DFT results

At the LAK on r2SCAN geometries level, an O atom (bonded to 3 Ga; 3.73 Å from the defect) at interstitial H (charge +1; as a hydroxyl; nearest metals Ga at 2.5 Å, In at 2.6 Å, Zn at 2.7 Å, Ga at 2.9 Å and Ga at 3.3 Å) in amorphous mixed oxide of indium, gallium and zinc in the atomic proportions 1:3:2 (remark: such values missed their lab check; a learned potential made the glass) shows a quadrupole coupling C_Q of ¹⁷O of 4.70 MHz.
According to HSE06 on r2SCAN geometries, an O atom (bonded to 2 In, 1 Ga and 1 Zn at 1.91 to 2.30 Å) in amorphous mixed oxide of indium, gallium and zinc in the atomic proportions 1:1:4 (sample 4, generated by quenching, no defect introduced) (remark: such values missed their lab check; a learned potential made the glass; the sign means little, as η is near 1) has a quadrupole coupling C_Q of ¹⁷O of 2.81 MHz.
According to r2SCAN, an O atom (bonded to 2 In and 1 Ga; 1.96 Å from the defect) at interstitial H (charge -1; as a hydroxyl; nearest metals Zn at 2.5 Å, In at 2.8 Å, In at 2.8 Å, Ga at 3.0 Å and Ga at 3.1 Å) in amorphous mixed oxide of indium, gallium and zinc in the atomic proportions 4:1:1 (remark: such values missed their lab check; a learned potential made the glass; it may ionize in a larger cell; metals trap two of the electrons, and in HSE06 such forms are almost never as stable as charge +1) has a quadrupole coupling C_Q of ¹⁷O of 3.09 MHz and a field-gradient asymmetry η of 0.22.
According to HSE06 on r2SCAN geometries, an O atom (bonded to 1 In, 1 Ga and 1 Zn; to 1 In, 2 Ga and 1 Zn without the defect; 3.31 Å from the defect) at interstitial H (charge +1; as a hydroxyl; nearest metals In at 2.6 Å, In at 2.6 Å, Zn at 3.7 Å, Zn at 3.7 Å and Zn at 3.8 Å) in low-density amorphous structure of InGaZnO4 at 4.75 grams per cubic centimetre (remark: such values missed their lab check; a learned potential made the glass; the sign means little, as η is near 1) has a quadrupole coupling C_Q of ¹⁷O of -5.84 MHz.
At the HSE06 on r2SCAN geometries level, an O atom (bonded to 1 Ga and 3 Zn at 1.84 to 2.39 Å) in amorphous In-Ga-Zn oxide (In:Ga:Zn = 1:3:6) (defect-free, quenched sample 1) (remark: such values missed their lab check; a learned potential made the glass) shows a quadrupole coupling C_Q of ¹⁷O of 3.62 MHz.
According to r2SCAN, an O atom (bonded to 3 Ga; 2.04 Å from the defect) at an O vacancy holding two H (charge +2; as one H on metal and a hydroxyl; the missing O was bonded to 3 Ga; nearest metals Ga at 1.6 Å, Ga at 2.0 Å, Ga at 2.3 Å, Zn at 3.1 Å and Ga at 3.2 Å) in gallium zinc oxide (amorphous, 2 Ga per 1 Zn) (remark: such values missed their lab check; a learned potential made the glass) has a quadrupole coupling C_Q of ¹⁷O of 5.15 MHz and a field-gradient asymmetry η of 0.09.
According to r2SCAN, an O atom (bonded to 1 Ga and 2 Zn; 3.13 Å from the defect) at interstitial H (charge -1; as a hydroxyl; nearest metals Zn at 2.4 Å, Ga at 2.5 Å, Zn at 2.5 Å, Zn at 2.5 Å and Ga at 3.0 Å) in gallium zinc oxide (amorphous, 1 Ga per 2 Zn) (remark: such values missed their lab check; a learned potential made the glass; metals trap two of the electrons, and in HSE06 such forms are almost never as stable as charge +1; the sign means little, as η is near 1) has a quadrupole coupling C_Q of ¹⁷O of -4.38 MHz and a field-gradient asymmetry η of 0.99.
At the HSE06 on r2SCAN geometries level, an O atom (bonded to 2 In and 1 Zn; 2.28 Å from the defect) at interstitial H (charge -1; as a hydroxyl; nearest metals Ga at 2.3 Å, In at 2.4 Å, In at 2.4 Å, Zn at 2.5 Å and Ga at 2.5 Å) in amorphous mixed oxide of indium, gallium and zinc in the atomic proportions 2:2:1 (remark: such values missed their lab check; a learned potential made the glass; it may ionize in a larger cell; metals trap two of the electrons, and in HSE06 such forms are almost never as stable as charge +1) shows a quadrupole coupling C_Q of ¹⁷O of 5.19 MHz.